DFT results

Calculations on the etch step *RuO + *F → RuOF(g) (the Ru is an adatom, and takes F from the terrace) on Ru(10-10) with 4.4 F per nm² on its terrace (0.92 nm² cell) with rev-vdW-DF2//r2SCAN+rVV10 (remark: not checked against measurements; its electronic state is in doubt; r2SCAN+rVV10's magnetism here may be an artefact; the open-shell product is less sure; the saddle may be that of another motion) yield an E_a,overall (largest rise from any state to a later one, incl. desorption) of 5.37 eV. With ωB97M-V//r2SCAN+rVV10, we obtain for the reaction O-H* + VOCl3 → O-VOCl2* + HCl (first ligand exchange) on hydroxylated α-Al2O3(0001) with 15.3 bridging OH/nm² (1.37 nm² supercell) (remark: r2SCAN+rVV10 missed its lab check on barriers; a higher saddle may lie on the way; the path ends above the lowest product, and the step's own rise may be far lower; the saddle covers only a later part of the step) an E_a,overall incl. desorption (largest energy increase from any state to a later one) of 0.49 eV. With rev-vdW-DF2//r2SCAN+rVV10, we obtain for the ligand transfer F* + BBr3 → Br* + BFBr2, which hands Br to the added Al atom (originally bonded to 5 F) on α-AlF3(01-12) with one added AlF3 unit (1.92 nm² cell) (remark: r2SCAN+rVV10 missed its lab check on barriers; a more strongly bound state lies off this path; the barrier may be largely the molecule's release from another site) an E_a,overall (largest rise from any state to a later one, incl. desorption) of 0.84 eV.